Simulation summary

Mn2ZnS3 in Immm, (0 0 1)-oriented surface, 5.3-Å-thick slab by GGA-PBEsol (remark: not the ground state) => average distance from each atom to its closest neighbor 2.436 Å, slab thickness between the outermost nuclei 3.555 Å, minimum interatomic distance 2.381 Å
K2ClI in R-3m, (11-20) surface, 11.4 Å film by PET-MAD-S 1.6 (machine-learned potential) => specific surface energy 0.2 J m-2